Q: What does DFT (r2SCAN) give for yttrium tantalum silicide (YTaSi) (P4/nmm, tetragonal)?
A: The Y-projected spin moment magnitude from a calculation with spin-orbit coupling is 0.21 Bohr magnetons and the total spin magnetic moment with spin-orbit coupling is 0.62 μB per formula unit.